r2SCAN+D4 run on dry ice (carbon dioxide), P = 1 GPa (remark: doubtful) finished: hole effective mass (harmonic mean over directions) = 3.836 m₀